Simulation summary

| Crystal | Symmetry | measured | Functional | Result |
|---|---|---|---|---|
| Bi2OSe2 | Cmc21 | - | r2SCAN+rVV10 shifted to the HSE06 gap | refractive index at 589 nm for light polarized along a 4.78; b-axis refractive index at 589 nm 4.56; n (E ∥ c, λ = 589 nm) 4.14 |
| Rb2BaPa2O7 | I4/mmm, #139 | - | r2SCAN shifted to the HSE06 gap+SOC | RI at 589 nm (polarization ⊥ c) 1.87; n (E ∥ c, λ = 589 nm) 1.92 |
| CsYCdS3 | Cmcm, #63 | - | r2SCAN+rVV10 shifted to the HSE06 gap | refractive index at 589 nm for light polarized along a 2.28; b-axis refractive index at 589 nm 2.19; n (E ∥ c, λ = 589 nm) 2.31 |
| RbSiH | P2_1/m, #11 | - | r2SCAN+rVV10 shifted to the HSE06 gap | RI at 589 nm (vibration direction 4° from a) 2.30; refractive index (589 nm, nearly ⊥ ab plane) 2.89; b-axis refractive index at 589 nm 4.23 |
| RbBi3O4Cl2 | Amm2 | - | r2SCAN shifted to the HSE06 gap | refractive index at 589 nm for light polarized along a 2.21; b-axis refractive index at 589 nm 2.21; n (E ∥ c, λ = 589 nm) 2.06 |
| C22H30NiS4 | P-1 | - | r2SCAN+rVV10 shifted to the HSE06 gap | RI at 589 nm (vibration direction 44° from a) 1.75; n (λ = 589 nm, E at 17° to b) 1.81; n (λ = 589 nm, E at 41° to c) 1.92 |
| K3CuNi2F9 | C2/m, #12 | - | r2SCAN+U shifted to the HSE06 gap | RI at 589 nm (vibration direction 35° from a) 1.48; b-axis refractive index at 589 nm 1.52; n (λ = 589 nm, E at 37° to c) 1.52 |
| KTl2Cl4 | C2/m, #12 | - | r2SCAN+rVV10 shifted to the HSE06 gap | RI at 589 nm (vibration direction 6° from a) 1.91; b-axis refractive index at 589 nm 1.91; refractive index (589 nm, nearly ⊥ ab plane) 1.95 |
| Cs3RbAu2Sb2 | Pm, #6 | - | r2SCAN+rVV10 shifted to the HSE06 gap | RI at 589 nm (vibration direction 25° from a) 2.59; n (λ = 589 nm, E at 46° to c) 3.82; b-axis refractive index at 589 nm 4.07 |
| Sm2SeO6 | P2_1/c, #14 | - | r2SCAN shifted to the HSE06 gap | n (λ = 589 nm, E at 3° to c) 1.94; 589 nm index of refraction with vibration direction approximately normal to (100) 1.97; b-axis refractive index at 589 nm 1.98 |
| TlBiBr4 | C2/c, #15 | - | r2SCAN+rVV10 shifted to the HSE06 gap | n (λ = 589 nm, E at 7° to c) 2.26; 589 nm index of refraction with vibration direction approximately normal to (100) 2.30; b-axis refractive index at 589 nm 2.38 |
| Rb2PbBr3Cl | Immm, #71 | - | r2SCAN shifted to the HSE06 gap+SOC | refractive index at 589 nm for light polarized along a 2.09; b-axis refractive index at 589 nm 2.42; n (E ∥ c, λ = 589 nm) 1.95 |
| Mn2Fe3W(PO4)6 | R3, #146 | - | r2SCAN+U shifted to the HSE06 gap | RI at 589 nm (polarization ⊥ c) 1.94; n (E ∥ c, λ = 589 nm) 2.09 |
| RbKPtS2 | Imm2 | - | r2SCAN+rVV10 shifted to the HSE06 gap | refractive index at 589 nm for light polarized along a 2.73; b-axis refractive index at 589 nm 2.35; n (E ∥ c, λ = 589 nm) 2.03 |
| BeGa2Te4 | I-4, #82 | - | r2SCAN+rVV10 shifted to the HSE06 gap | RI at 589 nm (polarization ⊥ c) 3.42; n (E ∥ c, λ = 589 nm) 3.37 |
| Mg8ZnN6 | P6_3/mcm, #193 | - | r2SCAN shifted to the HSE06 gap | RI at 589 nm (polarization ⊥ c) 2.32; n (E ∥ c, λ = 589 nm) 2.37 |
| BaPbMnS3 | Cmcm, #63 | - | r2SCAN+rVV10 shifted to the HSE06 gap | refractive index at 589 nm for light polarized along a 2.75; b-axis refractive index at 589 nm 2.63; n (E ∥ c, λ = 589 nm) 2.87 |
| Rb2TcI2Br4 | C2/m, #12 | - | r2SCAN+rVV10 shifted to the HSE06 gap | n (λ = 589 nm, E at 6° to c) 2.31; b-axis refractive index at 589 nm 2.31; 589 nm index of refraction with vibration direction approximately normal to (100) 2.57 |
| C13H16Br2Zr | P-1, #2 | - | r2SCAN+rVV10 shifted to the HSE06 gap | RI at 589 nm (vibration direction 24° from a) 1.88; n (λ = 589 nm, E at 38° to b) 1.88; n (λ = 589 nm, E at 56° to b) 1.95 |
| Rb3HgCl5 | I4/mcm | - | r2SCAN+rVV10 shifted to the HSE06 gap | RI at 589 nm (polarization ⊥ c) 1.72; n (E ∥ c, λ = 589 nm) 1.74 |
| RbLi4NbO5 | P-1, #2 | - | r2SCAN shifted to the HSE06 gap | n (λ = 589 nm, E at 26° to c) 1.85; n (λ = 589 nm, E at 35° to b) 1.88; RI at 589 nm (vibration direction 8° from a) 1.90 |
| ThOTe (thorium oxide telluride) | P4/nmm, #129 | - | r2SCAN shifted to the HSE06 gap+SOC | RI at 589 nm (polarization ⊥ c) 3.31; n (E ∥ c, λ = 589 nm) 2.84 |
| Na2BiSnCl8 | P2/m | - | r2SCAN+rVV10 shifted to the HSE06 gap | RI at 589 nm (vibration direction 41° from a) 1.78; n (λ = 589 nm, E at 38° to c) 1.96; b-axis refractive index at 589 nm 2.00 |
| Na2H2P2O6·6H2O | C2/c, #15 | Na2H2P2O6(H2O)6 (phase not stated): refractive index 1.4861 (single crystal, at 671 nm, middle principal value) | r2SCAN+rVV10 shifted to the HSE06 gap | n (λ = 589 nm, E at 19° to c) 1.52; b-axis refractive index at 589 nm 1.53; RI at 589 nm (vibration direction 44° from a) 1.54 |